Within vdW-DF-C09, PdAgF4 (space group C2/m) is found to have a N(E) within ~0.2 eV of EF of 0.549 states/eV per atom.

NbWRu2Rh2 (space group Imm2) was studied in r²SCAN, where its N(E) within ~0.2 eV of EF equals 1.243 states/eV per atom.

Within LDA, WFe2Ni (space group P4/mmm) (-0.8% biaxial strain in the (001) plane) is found to have a N(E) within ~0.2 eV of EF of 0.918 states/eV per atom, an average electron speed at the Fermi level of 2.680 10⁵ m/s and a maximum atom-resolved spin moment of 0.000 μ_B.

TiNi2Si6 (space group P-3m1) (-3% biaxial strain in the (0001) plane) was studied in r²SCAN, where its N(E) within ~0.2 eV of EF equals 0.338 states/eV per atom and its mean in-plane normal stress in the tension-positive convention equals -11.08 GPa.